{"compound": "trigonal Sc₆N (scandium nitride)", "space_group": "#162", "method": "WC", "remark": "doubtful: it includes the strain energy of another functional's geometry", "formation energy [eV per atom]": -0.5}
{"compound": "tetragonal Fe-Ga-Tl compound Fe₆GaTl", "space_group": "#123", "method": "r²SCAN", "density of states within about 0.2 eV of the Fermi level [states/eV per atom]": 0.554, "spin polarisation near the Fermi level [%]": -37.78, "shear modulus (Hill average) [GPa]": 49.03, "Young's modulus (Hill average) [GPa]": 131.5, "elastic constant C11 [GPa]": 159.6, "elastic constant C12 [GPa]": 130.2}
{"compound": "BaSrPt2O6", "space_group": "P3m1", "method": "MS2", "hole mass (harmonic mean over directions) [m_e]": 2.366}
{"compound": "tetragonal Pd-Au-Cu compound Pd₆AuCu", "space_group": "#123", "system": "-2.4% uniaxial strain along [001]", "method": "EAM (force field)", "volume [Å³ per atom]": 15}